Simulation summary

| Formula | System | Functional | Remark | Result |
|---|---|---|---|---|
| ZnSe (F-43m) with Ga on 1.56% of the Zn sites (3.4×10²⁰ cm⁻³) | periodic array of neutral dopants, at the undoped r2SCAN lattice, no spin-orbit coupling | r²SCAN | not checked against measurements; one dopant per cell can't show mixed charge states | number of free electrons per dopant 1 |
| GaAlAs2 in the P-4m2 structure with 3.12% substitution of As by S (6.8×10²⁰ cm⁻³) | ordered alloy, periodic array of neutral dopants, at the undoped r2SCAN lattice, no spin-orbit coupling | r²SCAN | not checked against measurements | number of free electrons per dopant 1 |
| InGaZnO4 (R3m) with B on 11.1% of the Zn sites (1.4×10²¹ cm⁻³) | crystal with Ga and Zn in separate layers, periodic array of neutral dopants, at the undoped r2SCAN lattice, site symmetry m, no spin-orbit coupling | TASK on r²SCAN geometries | not checked against measurements; another form is close in energy, and other methods may prefer it | number of free electrons per dopant 1 |
| hexagonal AlN (P63mc) with O substituting for 2.78% of the N atoms (1.3×10²¹ cm⁻³) | periodic array of neutral dopants, at the undoped r2SCAN lattice, no spin-orbit coupling | TASK on r²SCAN geometries | not checked against measurements | number of free electrons per dopant 1 |
| GaAlAs2 in the P-4m2 structure with 3.12% substitution of As by Te (6.8×10²⁰ cm⁻³) | ordered alloy, periodic array of neutral dopants, at the undoped r2SCAN lattice, no spin-orbit coupling | LAK on r²SCAN geometries | not checked against measurements | number of free electrons per dopant 1 |
| InSb (F-43m) with S on 6.25% of the Sb sites (9.0×10²⁰ cm⁻³) | periodic array of neutral dopants, at the undoped r2SCAN+rVV10 lattice, no spin-orbit coupling | r²SCAN | not checked against measurements | number of free electrons per dopant 1 |
| MgZnO2 (Pmc21) with Sb replacing 6.25% of the Zn atoms, i.e. 1.3×10²¹ Sb atoms per cm³ | ordered alloy, periodic array of neutral dopants, at the undoped r2SCAN lattice, site symmetry m, no spin-orbit coupling | HSE06 on r²SCAN geometries | not checked against measurements; another form is close in energy, and other methods may prefer it; one dopant per cell can't show mixed charge states | number of free electrons per dopant 1 |
| Al-substituted ZnSe (F-43m, 1.56% Al occupancy on the Zn site, 3.4×10²⁰ cm⁻³) | periodic array of neutral dopants, at the undoped r2SCAN lattice, no spin-orbit coupling | r²SCAN | not checked against measurements | number of free electrons per dopant 1 |
| anatase TiO2 (I41/amd) doped with W on 6.25% of the Ti sites (1.8×10²¹ cm⁻³) | periodic array of neutral dopants, at the undoped r2SCAN lattice, no spin-orbit coupling | LAK on r²SCAN geometries | not checked against measurements | number of free electrons per dopant 2 |
| Zn2SnO4 (P4122) doped with 3.1×10^21 cm^-3 In on Zn sites (12.5% substitution) | periodic array of neutral dopants, site beside 4 O, at the undoped r2SCAN lattice, site symmetry 2, no spin-orbit coupling | TASK on r²SCAN geometries | not checked against measurements; another form is close in energy, and other methods may prefer it | number of free electrons per dopant 1 |
| I-doped cubic ZnS (F-43m) with 3.12% of the S sites substituted (8.0×10²⁰ cm⁻³) | periodic array of neutral dopants, at the undoped r2SCAN lattice, no spin-orbit coupling | HSE06 on r²SCAN geometries | not checked against measurements | number of free electrons per dopant 1; calculated band gap of the undoped host 3.357 eV |
| Al-doped wurtzite CdSe (P6₃mc) with Al on 1.39% of the Cd sites (2.4×10²⁰ cm⁻³) | periodic array of neutral dopants, at the undoped r2SCAN+rVV10 lattice, no spin-orbit coupling | r²SCAN | not checked against measurements | number of free electrons per dopant 1 |